Calculations on SiGe (Cm) with r2SCAN yield a V/N of 21.3 A^3/atom.
Calculations on Ru3SiGe4 (#156) (-2.25% biaxial strain in the (0001) plane) with PBE+SOC yield a mean density of states in a window of roughly ±0.2 eV centred on E_F of 0.719 states/eV per atom.